{"formula": "clean m-HfO2(001)", "case": "F atom (in F4Mo; bonded to Mo; F-Mo 1.80 Å) of reacted MoF6 (split into F4Mo (on Hf and O) and 2 × F (on Hf)), coverage 0.95 per nm²", "xc": "r²SCAN ΔSCF on r²SCAN+rVV10 geometries", "remark": "not checked against measurements; the surface is metastable, as it has a lower form; other products may be lower; less sure, as electrons probably drifted into a level that the hole pulls down", "core-level F 1s binding-energy shift (relative to F bonded to Mo in gaseous MoF6) [eV]": -1.38, "final-state (screening) part of the F 1s shift (relative to F bonded to Mo in gaseous MoF6) [eV]": -1.50}